With r2SCAN meta-GGA, we obtain for a N atom occupying an O lattice site (N_O) (3-fold site) in monoclinic BaBiO3 (No. 12) (16.7% N) a lattice constant a of 10.54 Å, a b lattice parameter of 6.129 Å, an average distance from the dopant site to its 2 nearest neighbors of 2.116 Å and a relative variation of the volume per atom of -2.607 %.
With PW91, we obtain for LiAg2Ga (Fm-3m) a near-Fermi-level density of states (DOS, window half-width ≈ 0.4 eV) of 0.293 states/eV per atom.